| Formula | System | Theory | Remark | Initial-state O 1s binding-energy shift (relative to its element's mean in the defect-free film) [eV] | Initial-state O 1s binding-energy shift (relative to the same atom without the defect) [eV] |
|---|---|---|---|---|---|
| amorphous InGaZnO4 | O atom (bonded to 1 In and 2 Zn; 3.42 Å from the defect) at an O vacancy (charge 0; the missing O was bonded to 1 In, 1 Ga and 2 Zn; nearest metals Ga at 1.5 Å, Zn at 1.7 Å, In at 2.3 Å, Zn at 2.6 Å and Zn at 3.3 Å) | r2SCAN meta-GGA | not checked against measurements; a learned potential made the glass; with the core hole its sign may differ | -0.42 | -0.10 |